DFT results

hexagonal gallium nitride, Sc-N pair (Sc$_{\mathrm{Ga}}$–N$_{\mathrm{i}}$), charge +1, spin 1, about Cs symmetry, nucleus: Ga with 4 N at 1.90 to 1.98 Å, 2.71 Å from the atom with the most spin, mean of 2 alike by PBEsol on HSE06 geometries => ⁶⁹Ga quadrupole coupling constant 44.4 MHz, Voronoi spin population of the atom 0.040 electrons